Simulation summary

DD-PBE0 on HSE06 geometries run on aluminum nitride, Zn–Mg defect pair (Zn_Al–Mg_Al), charge -1, spin 1/2, about Cs symmetry, nucleus: Al with 4 N at 1.85 to 1.91 Å, 2.97 Å from the atom with the most spin finished: ²⁷Al nuclear quadrupole coupling constant (NQCC) = -4.23 MHz, Voronoi spin population of the atom = -0.003 electrons